Computed values

[hybrid DFT (HSE06)] baddeleyite-type HfO2, Pd-for-Hf substitution, charge -3, spin 1/2, about C1 symmetry, nucleus: Pd with 4 O at 2.09 to 2.26 Å, part of the defect and with the most spin (remark: transition-metal guests' couplings missed their lab check; the orbital term is left out, and may be large): ¹⁰⁵Pd principal hyperfine constant A1 (smallest in magnitude) = 93.4 MHz, intermediate-magnitude principal value of the ¹⁰⁵Pd hyperfine tensor = 104 MHz, palladium-105 principal hyperfine constant largest in magnitude = 231 MHz, core-polarization part of the isotropic ¹⁰⁵Pd hyperfine coupling = 27.6 MHz